DFT results

Within HSE06+D3, a freestanding sheet of InSb3S6 in Cmc21, #36 (1 layer) is found to have a calculated band gap of 2.3 eV.
Sb replacing Cr in Cu3Au-type CrPt3 (1 in 8) was studied in N12 (remark: doubtful: it includes the strain energy of another functional's geometry), where its substitution energy E_sub equals -0.1 eV.
Within r2SCAN, the barium strontium oxide BaSr3O3 in R3m, #160 is found to have a reciprocal of the direction-averaged inverse hole effective mass of 1.264 m_0, a shear modulus (VRH average) of 11.65 GPa, a polycrystalline Young's modulus (Hill) of 31.96 GPa, a mixing enthalpy with respect to P-43m Ba4O3 and P-43m Sr4O3 of 7.802 meV atom⁻¹, a Poisson's ratio (Hill) of 0.371 and a polycrystalline longitudinal sound velocity of 3.862 km s⁻¹.
Within r2SCAN+SOC, a neutral Cu vacancy (7-fold site) in silver copper selenide AgCu8Se6 in R-3, #148 (30-atom cell) is found to have a DOS within ~0.4 eV of E_F of 0.600 states/eV per atom.
In3Ga2As2Sb3 in R3m, #160 was studied in LDA (remark: doubtful: it includes the strain energy of another functional's geometry), where its formation energy equals -0.1 eV atom⁻¹.
Cu replacing Ti in pseudobrookite-type magnesium dititanate (25% Cu) was studied in r2SCAN, where its a-axis length equals 3.792 Å, its b-axis lattice constant equals 9.630 Å, its unit-cell parameter c equals 9.813 Å, its doped-site bond distance d_avg, averaged over the 6 nearest neighbours equals 1.924 Å and its relative change in volume per atom equals -1.355 %.
Within r2SCAN, Al replacing Co in YCo3Cu2 intermetallic in P6/mmm, #191 (1 in 18) is found to have an a-axis length of 4.864 Å, a unit-cell parameter c of 4.142 Å, a doped-site bond distance d_avg, averaged over the 8 nearest neighbours of 2.497 Å and a relative change in volume per atom of 0.723 %.
The (110) surface plane of PdCuZnAl intermetallic in P4mm, #99 (10.7 Å film) was studied in LDA, where its vacuum work function equals 4.8 eV.
The (110) surface plane of magnesium cadmium sulfide MgCdS2 in Pmc21, #26 (14.1 Å film) was studied in LDA (remark: doubtful: it includes the strain energy of another functional's geometry), where its surface energy γ equals 0.6 J/m^2.
The (100) surface of Pu2Rh2In in P4/mbm (7.4 Å film) was studied in PET-OMat-S (machine-learned potential), where its surface energy γ equals 1.2 J/m^2.
The (100) surface plane of InAlAsSb in Pmmn, #59 (7.5 Å film) was studied in PBEsol, where its vacuum work function equals 4.3 eV.
Within r2SCAN, the (110) surface of Sc2NiAg in P4/mmm (6.7 Å film) is found to have a surface energy γ of 1.3 J/m^2.